Q: What does PBE+D3(BJ) give for a neutral Se antisite on the Sn site (Se<sub>Sn</sub>) (next to 4 S and 2 Se) in Sn<sub>2</sub>SeS<sub>3</sub> (P-3m1) (cell size N<sub>atoms</sub> = 36)?
A: The average outward breathing displacement of the defect's nearest neighbours is -0.039 Å and the maximum displacement of a host atom from its unrelaxed position is 0.050 Å.

Q: What does PBEsol give for Ga substituting for Si (Ga<sub>Si</sub>) in MnSiN<sub>2</sub> (Pna2<sub>1</sub>) (on 1 of 8 sublattice sites) (remark: doubtful)?
A: The total magnetization of the cell is 0.103 μB and the maximum local spin moment is 3.368 μB.

Q: What does PBEsol give for a δ′-Ti<sub>2</sub>N(001) slab (6.6 Å thick)?
A: The surface formation energy is 2.13 J m⁻².

Q: What does PBE give for Al<sub>6</sub>SiGe (P-6m2)?
A: The cell length a is 5.687 Å and the cell parameter along the c axis is 4.771 Å.

Q: What does PBEsol give for Ga3AsSb2 (I-4m2)?
A: The cell length a is 4.227 Å, the cell parameter along the c axis is 17.84 Å, the mass density is 5.499 g/cm³, the average nearest-neighbor distance is 2.565 Å and the minimum interatomic distance is 2.508 Å.

Task: estimate the PW91 result for Zn substituting for Ga (site 2 of 3) in Ga3Nb3N8 (Pm) (1 in 6) (remark: doubtful).
Answer: total magnetization of the cell 0.903 μB

Task: estimate the PBE result for Rb<sub>4</sub>PCl (Pmn2<sub>1</sub>) (remark: doubtful: it includes the strain energy of another functional's geometry).
Answer: ΔH<sub>f</sub> -0.89 eV atom⁻¹

Task: estimate the optB86b-vdW result for the neutral Cu interstitial (Cu<sub>i</sub>) in Si<sub>4</sub>C<sub>3</sub>Ge (Amm2) (vs. pure elements, 32 atoms/cell) (remark: doubtful: it includes the strain energy of another functional's geometry).
Answer: formation energy E<sub>f</sub> 2.82 eV

Q: What does HSE06@PBE give for a (001) film of NaCl (about 14 Å thick, with Ag for the outermost Na)?
A: The electron affinity is 3.70 eV.

Q: What does PBEsol give for a neutral Zn antisite on the Cu site (Zn<sub>Cu</sub>) in CuZn (R-3m) (cell size N<sub>atoms</sub> = 32)?
A: The average DOS within approximately ±0.4 eV of the Fermi level is 0.263 states/eV per atom.

Q: What does RPBE give for a slab model of the (10-10) surface of Fe<sub>2</sub>Ni (around 10 Å thick, {211} surface in the parent cubic setting, substitutional Ru on the outermost Fe sites) (remark: doubtful)?
A: The electron work function is 4.24 eV.

Q: What does HSE06@PBE give for a Zn<sub>2</sub>STe(11-20) slab (P3m1) (4.0 Å thick)?
A: The calculated E<sub>g</sub> (direct) is 3.883 eV.